Calculated properties

With HSE06 hybrid DFT, we obtain for Fe_C in diamond (carbon) (charge +1, spin 1/2, about D2d symmetry, nucleus: C with 4 C at 1.53 to 1.54 Å, 3.91 Å from the atom with the most spin, mean of 8 alike) an isotropic ¹³C hyperfine coupling a of -2.38 MHz, an axial ¹³C hyperfine coupling b (A∥ = a + 2b) of -0.34 MHz, a net spin on the atom (in its Voronoi cell) of -0.004 electrons and a net p spin on the atom (in its PAW sphere) of -0.003 electrons.
With HSE06 hybrid DFT, we obtain for a Cl_C-As_Si pair in 4H-silicon carbide (4H polytype, charge -1, spin 1/2, on the hexagonal site of C and the hexagonal site of Si, about C1 symmetry, nucleus: C with 4 Si at 1.88 to 1.89 Å, 4.42 Å from the atom with the most spin) an isotropic ¹³C hyperfine coupling a of 24.9 MHz, an axial ¹³C hyperfine coupling b (A∥ = a + 2b) of 1.25 MHz, a net spin on the atom (in its Voronoi cell) of 0.014 electrons, a net s spin on the atom (in its PAW sphere) of 0.004 electrons and a net p spin on the atom (in its PAW sphere) of 0.006 electrons.